Simulation summary

Sr2Rh3PtGa4 in P-4m2, tetragonal, neutral vacant Ga site (Va_Ga) (site 2 of 3), 30-atom supercell / PBEsol / density of states within about 0.4 eV of the Fermi level 0.382 states/eV per atom
Ca2CoNiN2 in Pmmm, orthorhombic, neutral vacant N site (Va_N) (next to 2 Ni), 24-atom supercell / r²SCAN / spin polarisation near the Fermi level -28.17 % / net spin moment of the cell 4.99 μB / largest spin moment on one atom 0.975 μB
LaH2Cl in R-3m, rhombohedral, nanosheet, 1 ML / HISS / calculated smallest direct gap 3.972 eV / hole mass (harmonic mean over directions) 0.279 m_e
SiTeS in C2 / HSE06+D3(BJ) (remark: doubtful: the cell and its end members may not have kept one structure) / energy of mixing from SiS2 and SiTe2 in the Ibam structure 39.80 meV/atom
BaSr2CrF8 in P-1, triclinic / r2SCAN+rVV10 / largest spin moment on one atom 3.267 μB
Ga4Al2P4SbAs in Cmmm / PBEsol / formation energy -0.04 eV per atom
hexagonal Ta3AlC2 (tantalum aluminum carbide) in P63/mmc, Al-site Bi, substitution level 1/8 / SCAN+rVV10 / density of states within about 0.4 eV of the Fermi level 0.252 states/eV per atom
Ge2Sb2SeTe4 in Cm, monoclinic, Sn at the Sb position (Sn_Sb) (next to 2 Se and 4 Te), 1 out of 8 / r2SCAN+rVV10 (remark: doubtful) / substitution energy -0.30 eV
ZnOsF6 in P3, trigonal / LDA (remark: doubtful: it includes the strain energy of another functional's geometry) / formation energy -1.95 eV per atom
Fe3NiN in Pm-3m, cubic / PBEsol / bulk modulus 153 GPa
AlB2 in P6/mmm, hexagonal, As at the Al position (As_Al), 1 out of 18 / r²SCAN / lattice constant a 2.998 Å / lattice constant c 3.309 Å / mean distance from the doped site to its 12 nearest neighbours 2.459 Å / change in volume per atom 1.568 %
ordered In0.2Ga0.2Al0.6P in P1, triclinic, Cd at the Al position (Cd_Al) (site 2 of 3), 1 out of 12 / PET-MAD-S 1.6 (machine-learned potential) / substitution energy 1.49 eV
CsReCl6 in R-3, rhombohedral, (11-20) surface plane, 14.0 Å thick / HSE06 / ionization potential 7.27 eV
Ni4Au2Sn7, thin (001)-oriented layer, with a thickness of about 8 Å, orientation given in the ordered crystal's own axes / LDA / density of states within about 0.2 eV of the Fermi level 0.637 states/eV per atom
In4AlAs4Sb in I-4m2, neutral In-on-As antisite (next to 4 In), 30-atom cell / SG4 / calculated gap between filled and empty levels 0.000 eV
MgYAu2 in P4/mmm, tetragonal, neutral vacant Y site (Va_Y), 32-atom supercell, referenced to the pure elements / HSE06 (remark: doubtful: it includes the strain energy of another functional's geometry) / formation energy 2.06 eV